Y<sub>4</sub>Pd<sub>3</sub>Cu (Pmm2), neutral copper-on-yttrium antisite (Cu<sub>Y</sub>) (next to 2 Cu and 5 Pd), 32-atom simulation cell, with respect to the elemental phases; r2SCAN+D3(BJ); formation energy 2.28 eV
W<sub>3</sub>MoS<sub>3</sub>Te<sub>5</sub> (P1), neutral missing tellurium atom (v<sub>Te</sub>) (site 1 of 5), 24-atom simulation cell, with respect to the elemental phases; vdW-DF-cx (remark: doubtful: it includes the strain energy of another functional's geometry); formation energy 2.61 eV
Hf<sub>6</sub>Zr<sub>2</sub>N (Fm-3m), neutral missing hafnium atom (v<sub>Hf</sub>), 36-atom simulation cell, with respect to the elemental phases; MS1 (remark: doubtful); formation energy 2.61 eV
Zr<sub>2</sub>Sn (I4/mcm), neutral boron at an interstitial site (B<sub>i</sub>), 24-atom host supercell, Zr-rich regime; r2SCAN+SOC; formation energy 1.01 eV
Ca<sub>2</sub>Pd<sub>4</sub>InSb<sub>3</sub> (P-4m2), neutral palladium-on-calcium antisite (Pd<sub>Ca</sub>), 30-atom simulation cell, with respect to the elemental phases; MACE-MPA-0 (machine-learned potential); formation energy 2.76 eV
Hf<sub>3</sub>ZrS<sub>2</sub>Se<sub>6</sub> (P1), neutral missing hafnium atom (v<sub>Hf</sub>) (next to 2 S and 4 Se), 36-atom simulation cell, with respect to the elemental phases; LDA (remark: doubtful: it includes the strain energy of another functional's geometry); formation energy 7.13 eV
TaNb<sub>2</sub>WCo<sub>8</sub> (P3m1), neutral missing cobalt atom (v<sub>Co</sub>) (site 2 of 4), 36-atom simulation cell, with respect to the elemental phases; PET-OMat-S (machine-learned potential); formation energy 1.88 eV
Mg<sub>5</sub>Ta<sub>3</sub>N<sub>8</sub> (R-3m), neutral missing magnesium atom (v<sub>Mg</sub>) (site 1 of 3), 32-atom simulation cell, with respect to the elemental phases; PET-OMat-S (machine-learned potential); formation energy 3.21 eV